{"compound": "alpha-germanium monosulfide", "method": "r2SCAN+rVV10", "bulk modulus B [GPa]": 31, "observed": "bulk modulus = 40.7 GPa (alpha-SnS type)"}
{"compound": "C18H14CuN8", "space_group": "P-1", "method": "r2SCAN+rVV10", "bulk modulus B [GPa]": 11}
{"compound": "Zr6Co5Ru", "space_group": "Cmmm, orthorhombic", "method": "r2SCAN", "bulk modulus B [GPa]": 142}
{"compound": "GdCo4B4", "space_group": "P42/nmc, tetragonal", "method": "r2SCAN", "bulk modulus B [GPa]": 236}
{"compound": "Rb3Sr2NpSe6", "space_group": "C2/m, monoclinic", "method": "r2SCAN+rVV10", "bulk modulus B [GPa]": 32}
{"compound": "BaIr3Ge2", "space_group": "P6/mmm, hexagonal", "method": "r2SCAN", "bulk modulus B [GPa]": 164}
{"compound": "Ca4La2As3O2", "space_group": "I4/mmm, tetragonal", "method": "r2SCAN", "bulk modulus B [GPa]": 69}
{"compound": "ScPtCuZn", "space_group": "F-43m, cubic", "method": "r2SCAN", "bulk modulus B [GPa]": 137}
{"compound": "AgSc2Se4", "space_group": "Fd-3m, cubic", "method": "r2SCAN+rVV10", "bulk modulus B [GPa]": 65}
{"compound": "SrLa2GeN", "space_group": "P4/mmm, tetragonal", "method": "r2SCAN+rVV10", "bulk modulus B [GPa]": 70}
{"compound": "ZrZnSi", "space_group": "Pnma, orthorhombic", "method": "r2SCAN", "bulk modulus B [GPa]": 132}
{"compound": "Sr11InP9", "space_group": "Iba2, orthorhombic", "method": "r2SCAN+rVV10", "bulk modulus B [GPa]": 44}